Computed values

[revPBE] cubic SrTiO3, N substituting for O, dopant: N, 8.33%: net spin moment of the cell = 1 μB, largest spin moment on one atom = 0.589 μB